DFT results

## CH₂C(O)CHC(CH₂)O* → CH₂C(O)CHC(CH)O* + H* on Ru(101̄1)
harmonic transition-state theory on r2SCAN+rVV10//rev-vdW-DF2 results
remark: the same calculation in rev-vdW-DF2 missed its lab check on barriers
log₁₀ of the forward rate constant kf (s⁻¹) at 200 °C: 5.7
log₁₀ of the forward rate constant kf (s⁻¹) at 300 °C: 7.0
log₁₀ of the forward rate constant kf (s⁻¹) at 400 °C: 8.0
log10 of the reverse reaction rate per site in s⁻¹ at unit coverages and 300 °C: 6.1

## gaseous BMe2(NMe2), name: (dimethylamino)dimethylborane
ωB97M-V without VV10//ωB97X-D3(BJ) results
dipole moment: 1.23 D

## bare W(110), reaction Ru(tmm)(CO)3 → Ru(tmm)(CO)2* + CO* (Ru(tmm)(CO)3 = tricarbonyl(trimethylenemethane)ruthenium) at a full inhibitor layer of acetic acid (bound by AcOH → C2H3O2* + ½ H2; 7.4 per nm²), less one molecule per cell,, 1.48 nm² cell
optB88-vdW//r2SCAN+rVV10 results
remark: not checked against measurements; the inhibitors move aside, over an unknown barrier
reaction energy from the separated reactants to the adsorbed products: -0.23 eV

## Sc₂Ir in No. 227, cell and coordinates from the r²SCAN meta-GGA
HSE06 results
Fermi velocity averaged over the Fermi surface: 1.43 ×10⁵ m/s

## substitutional F at the O site in a-InGaZnO with In:Ga:Zn = 1:1:2, 3-fold O site, pre-defect distances 1.80/1.88 Å to Ga and 1.96 Å to Zn
r2SCAN results
remark: a learned potential made the glass; not checked against measurements; one site in one model
reaction energy ΔE for V_O (charge 0) + ½F₂ → filled site (charge +1) with EF at the conduction band minimum (negative if favourable): -4.29 eV
reaction energy ΔE for V_O (charge +2) + ½F₂ → filled site (charge +1) with EF at the conduction band minimum (negative if favourable): -4.08 eV

## the reaction Al(N(CH3)2)Cl* → AlCl* + N(CH3)2* on Al-terminated θ-CuAl2(001)
harmonic transition-state theory on r2SCAN+rVV10//rev-vdW-DF2 results
remark: the same calculation in rev-vdW-DF2 missed its lab check on barriers; the surface itself rearranges; a lower minimum than the products' lies just after the saddle
log10 of the reverse reaction rate per site in s⁻¹ at unit coverages and 300 °C: 8.2

## HfOsGe in No. 189, cell and coordinates from the r²SCAN meta-GGA
r2SCAN + Boltzmann transport with a constant mean free path results
remark: not checked against measurements
Δρ⊥/ρ0 (orbital, averaged over three axes, Bλ = 100 T·nm): 1.2 %
Δρ⊥/ρ0 (orbital, averaged over three axes, Bλ = 1000 T·nm): 48 %
ordinary (orbital) longitudinal magnetoresistance averaged over three axes at a field–mean-free-path product of 100 T nm: 0.50 %
ordinary (orbital) longitudinal magnetoresistance averaged over three axes at a field–mean-free-path product of 1000 T nm: 11 %

## Si(100)-(2×1), with one Cl on each dimer atom, reaction AsH3 → AsH2* + H* (opening one of the surface's Si-Si bonds), 1.18 nm² cell, gas at 10 Pa
transition-state theory on optB88-vdW//r2SCAN+rVV10 results
remark: r2SCAN+rVV10 missed its lab check on sticking probabilities; with estimated vibrations
log10 of the rate constant from the adsorbed state in s⁻¹ at 250 °C: -8.1